First-principles data

Crystal  Symmetry  Case  lab value  Theory  Remark  Result
ordered ZrS$_{1.5}$Se$_{0.5}$  C2/m  -  -  LDA  -  hole effective mass (harmonic mean over directions) 0.275 mₑ
Ti4ZnN3  P63/mmc  C substituting for N (site 2 of 2), 16.7% C  -  r2SCAN  -  unit cell dimension a 3.004 Å; lattice parameter c 23.21 Å; mean dopant-site bond length (CN = 6) 2.106 Å; lattice volume change on a per-atom basis 1.065 %
SrAu$_{2}$Sn$_{2}$  P2$_{1}$/m  (010)-oriented surface, 6.9 Å film  -  PBEsol  -  computed band gap 0.00 eV
Sc$_{3}$Sb$_{2}$Te  -  (010) slab, about 12 Å thick ({110} on the underlying cubic axes), with As for the outermost Sb  -  PBEsol  -  work function Φ 3.81 eV
Zn$_{2}$In$_{3}$  P6$_{3}$/mmc  $\mathrm{Hg_{In}}$ (10-fold site), 1 in 18  -  PET-OMat-S (machine-learned potential)  -  substitution energy 0.07 eV
Ti$_{2}$CrCN$_{2}$  I4mm  -  -  LDA  not the ground state  D(E) averaged from about 0.4 eV below to about 0.4 eV above E$_{F}$ 0.388 states/eV per atom; near-E$_{F}$ spin polarization 15.50 %; maximum site-projected spin moment 2.473 μ_B
TaMn$_{3}$Ni$_{12}$  P4/mmm  $\mathrm{Fe_{Ni}}$ (site 3 of 5), 8.33% Fe  -  AM05  -  D(E) averaged from about 0.4 eV below to about 0.4 eV above E$_{F}$ 1.010 states/eV per atom; near-E$_{F}$ spin polarization 17.25 %; net spin magnetisation per cell 14.4 μ_B; maximum site-projected spin moment 3.252 μ_B
CdAs$_{2}$  P2$_{1}$/c  -  CdAs2 (I4122): band gap = 1.0 eV (approximate value, crystalline)  HSE12s  -  computed band gap 0.62 eV
MgSc$_{2}$Sn  P4/mmm  $\mathrm{Cd_{Sn}}$, 1 in 8  -  GAM  -  D(E) averaged from about 0.4 eV below to about 0.4 eV above E$_{F}$ 0.971 states/eV per atom
Nb8C3N5  Amm2  Cl substituting for C (site 2 of 3), 1 in 6  -  r2SCAN  -  D(E) averaged from about 0.4 eV below to about 0.4 eV above E$_{F}$ 0.331 states/eV per atom
BaPt$_{2}$P$_{2}$  I4/mmm  $\mathrm{P_{i}}^{×}$, 25-atom cell  -  r2SCAN  -  largest atomic shift in the host crystal 0.595 Å
CoV$_{2}$S$_{4}$  C2/m  -  -  r2SCAN  -  D(E) averaged from about 0.4 eV below to about 0.4 eV above E$_{F}$ 0.617 states/eV per atom; shear modulus (VRH average) 83.32 GPa; polycrystalline Young's modulus (Hill) 201.8 GPa; ν (Hill average) 0.211; polycrystalline longitudinal sound velocity 6.901 km/s; S-wave velocity of the polycrystalline material 4.176 km/s
Cs$_{2}$AgF$_{5}$  P4/mmm  $\mathrm{V_{F}}^{×}$ (5-fold site), 32-atom cell  -  HISS  -  computed energy gap between occupied and unoccupied states 2.430 eV; net spin magnetisation per cell 1 μ_B; maximum site-projected spin moment 0.671 μ_B
HfCoSi  Pnma  -  -  r2SCAN+rVV10  -  D(E) averaged from about 0.4 eV below to about 0.4 eV above E$_{F}$ 0.639 states/eV per atom
ordered SnS$_{0.5}$Se$_{1.5}$  Pmn2$_{1}$  $\mathrm{V_{Sn}}^{×}$ (next to 2 S and 4 Se), 24-atom cell  -  sX-LDA  -  computed max. energy gap near E$_{F}$ 0.566 eV; computed energy gap between occupied and unoccupied states 0.566 eV
Ti$_{2}$IrGe$_{2}$  C2/m  $\mathrm{As_{Ge}}$ (4-fold site), 1 in 12  -  optB88-vdW  -  D(E) averaged from about 0.4 eV below to about 0.4 eV above E$_{F}$ 0.651 states/eV per atom